rock-salt magnesium oxide, platinum incorporated on the magnesium sublattice (PtMg), charge +1, spin 1/2, about D4h symmetry, nucleus: Mg with 6 O at 2.07 to 2.18 Å, 4.24 Å from the atom with the most spin, mean of 4 alike / r2SCAN on HSE06 geometries (remark: the isotropic part lacks core polarization) / isotropic ²⁵Mg hyperfine coupling a: -0.53 MHz / axial ²⁵Mg hyperfine coupling b (A∥ = a + 2b): -0.10 MHz